Simulation summary

A sheet of Ge4SSe2Te was studied in WC, where its ionization potential equals 4.32 eV. H(i)^{×} in CdZn2O3 (Cc) (36-site supercell) was studied in r²SCAN+rVV10, where its computed widest gap near the Fermi level equals 0.451 eV and its computed gap between filled and empty levels equals 0.000 eV. A (001) film of Fe3Co4 (approx. thickness: 10 Å, orientation: {100} (parent cubic basis), substitution: Mn for outermost Co) was studied in HISS, where its density of states within about 0.2 eV of the Fermi level equals 0.223 states/eV per atom, its spin polarisation near the Fermi level equals -5.22 % and its largest spin moment on one atom equals 4.090 μB. Zr(Ca) (4-fold site) in Ca5Pd2 (P-1) (1 of 20 replaced) was studied in DFT (r2SCAN), where its lattice constant a equals 6.666 Å, its lattice constant b equals 7.594 Å, its lattice constant c equals 8.924 Å, its mean distance from the doped site to its 4 nearest neighbours equals 2.744 Å and its change in volume per atom equals -1.426 %. Within r²SCAN+rVV10, Li(In) in zinc-blende InN (1 of 27 replaced) (remark: doubtful: the moment doesn't fit the electron count, so bands are partly filled on this k-mesh) is found to have a net spin moment of the cell of 1.772 μB and a largest spin moment on one atom of 0.274 μB. A (111) film of Mn8N (film thickness ~8 Å) was studied in HSE12, where its computed band gap equals 0.00 eV. a FePdAl2(110) slab (P4/mmm) (slab thickness = 8.3 Å) was studied in BEEF-vdW (remark: doubtful: it includes the strain energy of another functional's geometry), where its surface energy equals 1.93 J/m². Hf2InC (R3m) was studied in r²SCAN+SOC, where its density of states within about 0.4 eV of the Fermi level equals 0.273 states/eV per atom. Within DFT (LDA), ZnTiO3 (Cmc21) (remark: doubtful) is found to have a mean electron effective mass of 1.81 electron masses. Within v2-sregTM, a (110) film of CrRuIrGa (~10 Å thick, outermost Cr replaced by Mo) is found to have a net magnetic moment of 0.33 μB per atom. Within DFT (r2SCAN), Pb4SSeTe2 (P2/m) is found to have a lattice constant a of 7.712 Å, a lattice constant b of 4.460 Å and a lattice constant c of 7.729 Å. Within DFT (r2SCAN), Ta2Cr2MoFe (C2/m) is found to have a net magnetic moment of 0.61 μB per atom. V(Ta)^{×} (site 2 of 7) in Ta7NbC4 (P3m1) (48-site supercell) was studied in GAM, where its computed gap between filled and empty levels equals 0.000 eV. IrPt3 (Pm-3m) was studied in r²SCAN+SOC, where its density of states within about 0.4 eV of the Fermi level equals 1.312 states/eV per atom. Within rVV10, a sheet of Hf2ZrS4Se2 (Cm) (number of layers: 2) is found to have a hole mass (harmonic mean over directions) of 0.230 m_e. A (11-20) film of LaCrAs2 (with a thickness of about 8 Å, orientation given in the ordered crystal's own axes) was studied in PBEsol+DMFT, where its largest lasting moment of a d shell in the paramagnet equals 3.648 μB and its largest instantaneous moment of a d shell equals 3.844 μB.